{"compound": "RhPdAl2", "space_group": "Pmma, no. 51", "method": "r2SCAN", "shear modulus [GPa]": 42, "Young's modulus [GPa]": 117}
{"compound": "CsPt2Te3", "space_group": "P-3m1, no. 164", "method": "r2SCAN+rVV10", "shear modulus [GPa]": 13, "Young's modulus [GPa]": 34}
{"compound": "CsLi3MgTe3", "space_group": "Cmme, no. 67", "method": "r2SCAN+rVV10", "shear modulus [GPa]": 15, "Young's modulus [GPa]": 36}
{"compound": "PdSn2", "space_group": "F-43m, no. 216", "method": "r2SCAN", "shear modulus [GPa]": 20, "Young's modulus [GPa]": 55}
{"compound": "Ca6In2O", "space_group": "Fm-3m", "method": "r2SCAN", "shear modulus [GPa]": 14, "Young's modulus [GPa]": 37}
{"compound": "TlErZnS3", "space_group": "Cmcm, no. 63", "method": "r2SCAN", "shear modulus [GPa]": 14, "Young's modulus [GPa]": 36}
{"compound": "K2CuAlAs2", "space_group": "Ibam, no. 72", "method": "r2SCAN+rVV10", "shear modulus [GPa]": 20, "Young's modulus [GPa]": 51}
{"compound": "Cu9Sn8", "space_group": "Fmm2, no. 42", "method": "r2SCAN", "shear modulus [GPa]": 43, "Young's modulus [GPa]": 111}
{"compound": "Cs2HgCd2Te4", "space_group": "Ibam", "method": "r2SCAN+rVV10", "shear modulus [GPa]": 10, "Young's modulus [GPa]": 26}
{"compound": "RbSbO3", "space_group": "Pnn2", "method": "r2SCAN+rVV10", "shear modulus [GPa]": 55, "Young's modulus [GPa]": 139}
{"compound": "Hf26N35", "space_group": "C2/m, no. 12", "method": "r2SCAN", "shear modulus [GPa]": 113, "Young's modulus [GPa]": 283}
{"compound": "rock-salt TaC", "space_group": "Fm-3m", "experimental value": "shear modulus 221 GPa, Young's modulus 560 GPa", "method": "PBEsol", "shear modulus [GPa]": 232, "Young's modulus [GPa]": 570}